We ran HISS + one-dimensional multiphonon theory with HSE06 coupling on C on the O site paired with interstitial H (C_O–H_i) in monoclinic HfO2 (space group P21/c) (O site in a shell of 4 Hf, mean radius 2.20 Å, charge states 0 and -1 with net moments of 1 μB and 0 μB respectively, the 0 state being metastable) (remark: one charge is never the lowest (negative U); such values missed their lab check badly, and real capture can be far faster) and found that its electron capture cross section by direct multiphonon emission at 300 K for the defect in charge state 0 is 1.7e-24 cm².